With r²SCAN, we obtain for tetragonal GaInMn2 (space group No. 123) (remark: without LO-TO splitting) a top optical phonon of 210 cm⁻¹.
With r²SCAN, we obtain for trigonal Al3InN3As (space group No. 156) (remark: without LO-TO splitting) a top optical phonon of 717 cm⁻¹.
Calculations on trigonal TlSbTeO6 (space group No. 149) (ε_biax = +1% in the (0001) plane) with PBEsol (remark: without LO-TO splitting) yield a top optical phonon of 634 cm⁻¹.
Calculations on monoclinic SnPb2CaTe4 (space group No. 10) (ε_[001] = +1.2%, uniaxial) with HSE06 (remark: without LO-TO splitting) yield a top optical phonon of 168 cm⁻¹.